DFT results

ordered BeSn0.5Si0.5P2 in I-4, no. 82 was studied in HSE06, where its calculated smallest direct gap equals 1.935 eV.

Within r²SCAN, Ca3ZnAl3Sn2 in P-62m is found to have a volume of 23.2 Å³ per atom.

Zr2RuIn in P4/mmm, no. 123 was studied in PET-OMat-S (machine-learned potential), where its lowest optical phonon at the zone centre (negative if imaginary) equals 83.45 cm⁻¹.

Within PBEsol, Cu2In in C2/c, no. 15 (+2.4% biaxial strain in the (010) plane, other dimensions held) is found to have a density of states within about 0.2 eV of the Fermi level of 0.290 states/eV per atom, an energy relative to the unstrained cell of 12.79 meV/atom and a mean in-plane stress, positive in tension of 5.361 GPa.